First-principles data

Task: estimate the PBEsol+D3(BJ) result for ZnAl₂SeTe₃ in #1.
Answer: formation energy -0.42 eV per atom

Q: What does HSE give for a (001) slab of CaAg₄P₂ in #136 (t_film = 6.1 Å) (remark: doubtful: it includes the strain energy of another functional's geometry)?
A: The surface energy is 0.78 J/m².

Task: estimate the PET-OMat-S (machine-learned potential) result for a neutral V_Zr center in a sheet of zirconium monotelluride (Zr-rich limit, 36-atom supercell).
Answer: formation energy 1.02 eV

Q: What does GGA-PBEsol give for a neutral Pb-on-Pd antisite in TiPdPb in F-43m (24-atom cell) (remark: doubtful: the moment doesn't fit the electron count, so bands are partly filled on this k-mesh)?
A: The net spin moment of the cell is 0.658 μB and the largest spin moment on one atom is 0.066 μB.

Task: estimate the HSE06@PBE result for the (11-20) surface of Li2HCl in R-3m (8.3 Å film).
Answer: electron affinity 1.42 eV

Q: What does PET-OMat-S (machine-learned potential) give for a (001) slab of Tl₂HgSiTe₄ in #121 (t_film = 10.5 Å)?
A: The surface energy is 0.38 J/m².

Task: estimate the HSE result for Y₂CuAgSe₄ in #6.
Answer: computed band gap 2.09 eV

Q: What does r²SCAN give for Si substituting for Sn in CaSnF6 in Fm-3m (1 in 4)?
A: The substitution energy is -3.29 eV.